{"compound": "Nb₂TaCs₃O₉", "space_group": "P4mm, no. 99", "method": "DFT (LDA)", "directionally averaged hole effective mass (harmonic mean) [m0]": 1.548}
{"compound": "Co₂RuSi₆", "space_group": "P-3m1, no. 164", "method": "PET-OMat-S (machine-learned potential)", "G_VRH [GPa]": 52.88, "polycrystalline Young's modulus (Hill) [GPa]": 142.3, "single-crystal elastic constant C11 [GPa]": 211.8, "single-crystal elastic constant C12 [GPa]": 103.6, "single-crystal elastic constant C13 [GPa]": 131.5, "single-crystal elastic constant C33 [GPa]": 228.3}
{"compound": "IrTi₃Si₄", "space_group": "Pm, no. 6", "method": "DFT-PBEsol", "shortest Si–neighbor distance in the first coordination shell [Å]": 2.420, "maximum distance from Si to its first-shell neighbors [Å]": 2.718}
{"compound": "FeAsP", "space_group": "P4₁2₁2, no. 92", "method": "DFT-PBE", "highest spin moment of any atom [μ_B]": 1.440}
{"compound": "Mn₅Nb₅Si₆", "space_group": "P31m, no. 157", "system": "at 4 GPa", "method": "DFT-r2SCAN", "DOS within ~0.4 eV of EF [states/eV per atom]": 0.534, "spin polarization around the Fermi energy [%]": -5.38, "highest spin moment of any atom [μ_B]": 3.508}
{"compound": "In₆As₅Sb", "space_group": "Pm, no. 6", "method": "PET-MAD-S 1.6 (machine-learned potential)", "bulk elastic modulus [GPa]": 53}
{"compound": "NbTaSb₂O₁₀", "space_group": "Pm, no. 6", "system": "ε_biax = +0.75% in the (100) plane", "method": "DFT-PBEsol", "maximum distance from O to its first-shell neighbors [Å]": 2.228, "out-of-plane strain normal to (100) [%]": -0.454}
{"compound": "TaNb3CN3", "space_group": "Pmm2", "system": "+0.5% uniaxial strain along [001]", "method": "DFT-PBEsol", "lattice parameter a [Å]": 2.852, "cell length b [Å]": 2.954, "c [Å]": 10.27, "ρ [g/cm³]": 9.859, "average nearest-neighbour interatomic distance [Å]": 2.213, "shortest N–neighbor distance in the first coordination shell [Å]": 2.202}
{"compound": "Zn2CdO3", "space_group": "Cmc21", "system": "+2% biaxial strain in the (001) plane", "method": "DFT-PBE", "lattice parameter a [Å]": 10.44, "cell length b [Å]": 6.020, "c [Å]": 5.298, "ρ [g/cm³]": 5.809, "average nearest-neighbour interatomic distance [Å]": 2.048, "shortest O–neighbor distance in the first coordination shell [Å]": 2.008}
{"compound": "VWN2", "space_group": "R-3m", "method": "PET-OMAD-S (machine-learned potential)", "remark": "doubtful: it relaxed to a cell whose proportions differ from the given one's by over 8%", "mean atomic volume [Å3/atom]": 9.3}
{"compound": "Li₆PAs", "space_group": "P-6m2, no. 187", "method": "DFT (LDA)", "calculated electronic band gap [eV]": 0.61}
{"compound": "Cu₂Ba₂PSb", "space_group": "P-6m2, no. 187", "method": "PET-OMAD-S (machine-learned potential)", "mean atomic volume [Å3/atom]": 25.4}
{"compound": "disilicon dinitride oxide", "space_group": "Cmc2₁, no. 36", "system": "ε_biax = +1% in the (001) plane", "method": "DFT-PBEsol", "calculated smallest direct gap [eV]": 4.799}
{"compound": "PdZrS₄", "space_group": "P2/m, no. 10", "system": "ε_biax = +2.4% in the (100) plane", "method": "vdW-DF", "remark": "without LO-TO splitting", "maximum zone-center phonon frequency (no LO-TO splitting) [cm⁻¹]": 307}
{"compound": "Sn₂HfBa₃O₉", "space_group": "P4/mmm, no. 123", "method": "MACE-MPA-0 (machine-learned potential)", "E_form [eV atom⁻¹]": -2.73}
{"compound": "WSSe", "system": "sheet, -0.5% biaxial strain in its plane", "method": "DFT-PBEsol", "strain energy [meV/atom]": 0.848, "average in-plane stress (tensile positive) [N/m]": -0.846}
{"compound": "CuNiCo", "space_group": "P3m1, no. 156", "system": "uniaxially strained by -3% along [1-100]", "method": "DFT-PBE", "calculated electronic band gap [eV]": 0.00}
{"compound": "SbGaAs2", "space_group": "P-4m2", "method": "PET-OMat-S (machine-learned potential)", "lowest Γ-point phonon frequency excluding acoustic modes (imaginary reported as negative) [cm⁻¹]": 42.58}
{"compound": "Mn₄WVTi₂", "space_group": "R-3m, no. 166", "method": "AM05", "remark": "doubtful: it includes the strain energy of another functional's geometry", "E_form [eV atom⁻¹]": -0.30}
{"compound": "HfNbTi2O8", "space_group": "Cmm2", "method": "PET-OMat-S (machine-learned potential)", "G_VRH [GPa]": 97.95, "polycrystalline Young's modulus (Hill) [GPa]": 253.2}
{"compound": "Ge₃Si₂", "space_group": "R3m, no. 160", "system": "ε_biax = -0.8% in the (0001) plane", "method": "Tersoff (force field)", "mean atomic volume [Å3/atom]": 21.3}
{"compound": "PdCoMo₂Si₂", "space_group": "R-3m, no. 166", "system": "fixed Mo₂CoNiSi₂ cell", "method": "DFT-r2SCAN", "calculated electronic band gap [eV]": 0.00}
{"compound": "HgZnSe2", "space_group": "P3m1", "method": "MACE-MPA-0+D3(BJ) (machine-learned potential)", "G_VRH [GPa]": 14.62, "polycrystalline Young's modulus (Hill) [GPa]": 40.15, "single-crystal elastic constant C11 [GPa]": 69.53, "single-crystal elastic constant C12 [GPa]": 44.19, "single-crystal elastic constant C13 [GPa]": 37.37, "single-crystal elastic constant C33 [GPa]": 102.7}
{"compound": "Ti₃ZrO₈", "space_group": "Cmmm, no. 65", "method": "DFT (LDA)", "lattice parameter a [Å]": 6.494, "cell length b [Å]": 6.549, "c [Å]": 6.003, "ρ [g/cm³]": 4.720, "average nearest-neighbour interatomic distance [Å]": 1.945}